DFT results

Crystal	Symmetry	Case	Functional	Result
MoMnB2	I4_1md, no. 109	-	MACE-MPA-0 (machine-learned potential)	modulus of rigidity (Hill average) 168.6 GPa; Young's modulus (Voigt–Reuss–Hill average) 409.9 GPa; elastic stiffness c11 421.3 GPa; elastic stiffness c12 138.9 GPa; elastic stiffness c13 160.6 GPa; elastic stiffness c33 400.5 GPa
CdInAlO4	Imma, no. 74	-	SevenNet-l3i5 (machine-learned potential)	modulus of rigidity (Hill average) 56.07 GPa; Young's modulus (Voigt–Reuss–Hill average) 149.2 GPa
VO	Pm-3m	on the lattice of NbO	MACE-MPA-0 (machine-learned potential)	modulus of rigidity (Hill average) 43.54 GPa; Young's modulus (Voigt–Reuss–Hill average) 116.0 GPa; elastic stiffness c11 140.8 GPa; elastic stiffness c12 101.8 GPa; elastic stiffness c44 73.87 GPa; ν_VRH 0.332
Li6CSe	P-6m2	-	MACE-MPA-0 (machine-learned potential)	modulus of rigidity (Hill average) 18.43 GPa; Young's modulus (Voigt–Reuss–Hill average) 48.12 GPa; elastic stiffness c11 69.10 GPa; elastic stiffness c12 48.60 GPa; elastic stiffness c13 7.85 GPa; elastic stiffness c33 105.2 GPa